Calculations on trirutile MgTa2O6 with r2SCAN yield a formation energy of -3.13 eV per atom.